{"compound": "LaCu3Zn2", "space_group": "P6/mmm", "method": "DFT (r2SCAN)", "reflectivity (450 nm) [%]": 49, "reflectivity (550 nm) [%]": 55, "reflectivity (633 nm) [%]": 68, "reflectivity (650 nm) [%]": 71}